formula  symmetry  case  functional  remark  result
chalcopyrite AgAlSe2  I-42d  -  DFT-r2SCAN  doubtful: it includes the strain energy of another functional's geometry  formation energy -0.7 eV/atom
C3Sc4  I-43d, No. 220  -2.4% biaxial strain in the (110) plane, other dimensions held  SevenNet-l3i5 (machine-learned potential)  -  energy relative to the unstrained cell 17.03 meV/atom; mean in-plane stress, positive in tension -8.855 GPa
perovskite CdCsF3  -  -  r2SCAN+rVV10  -  formation energy -2.8 eV/atom
SbN9  R-3  -  evGW0@r2SCAN  -  calculated band gap 5.3 eV
ordered Mo0.5W0.5O3  P4mm, No. 99  -  DFT-PBEsol  -  volume 14 Å³/atom
Br6In2RbY  R3, No. 146  -  SevenNet-l3i5 (machine-learned potential)  -  volume 43 Å³/atom
Co6Mn5Ni  Cmmm, No. 65  -  DFT-PBEsol  -  net magnetic moment 1.8 μB/atom
B3Ga4P7  R3, No. 146  on the lattice of Ga4B3As7  DFT-HSE06  -  calculated smallest direct gap 2.891 eV
full-Heusler Fe2MnSi  -  +2% biaxial strain in the (001) plane, other dimensions held  DFT-PBEsol  -  calculated band gap 0.0 eV
MgSn2Te4Zn  Pmm2, No. 25  -  B3LYP  -  calculated band gap 1.1 eV
Ca2Pd4As3Sb  P-4m2  -  DFT-r2SCAN  -  volume 20 Å³/atom
BRhRuTi  F-43m, No. 216  -  HSE03  -  calculated band gap 0.0 eV
CHo2N2O2  P-3m1, No. 164  -  rVV10+U+SOC  -  largest spin moment on one atom 3.838 μB; largest orbital moment on one atom, in size 2.134 μB
Al3Co4Nb2  P-3m1, No. 164  -  RPA@PBEsol  doubtful: it includes the strain energy of another functional's geometry  formation energy -0.3 eV/atom
C6H14AgN4O12  P-1, No. 2  -1% biaxial strain in the (001) plane  HSE06+D3(BJ)  -  calculated band gap 0.0 eV
CrGe6NbTa4  P2/m, No. 10  -  PET-OMat-S (machine-learned potential)  -  lowest optical phonon at the zone centre (negative if imaginary) -70.83 cm⁻¹
Ba2S4Si  Ama2, No. 40  -  TPSS  -  hole mass (harmonic mean over directions) 1.299 m_e
CdPt2Al  P4/mmm  on the lattice of MgPt2Al  WC  -  density of states within about 0.2 eV of the Fermi level 0.374 states/eV per atom; mean Fermi velocity 6.557 10⁵ m/s
C6H3F3  C2/c, No. 15  at 1.5 GPa  DFT (LDA)  -  mean electron effective mass 2.99 m_e
KCdCrBr6  P312  +0.5% biaxial strain in the (0001) plane  DFT (LDA)  -  net magnetic moment 0.3 μB/atom
Co3Hf2Ni4  C2/m, No. 12  -  DFT-PBEsol  -  formation energy -0.4 eV/atom
BiLi3Se4  I4/mmm, No. 139  -  MS2  -  density of states within about 0.2 eV of the Fermi level 0.799 states/eV per atom
InSc3N4  R3m  -  SCAN+rVV10  -  volume 15 Å³/atom
MgPb3S4  Pmn21, No. 31  -  DFT-PBEsol  -  hole mass (harmonic mean over directions) 0.153 m_e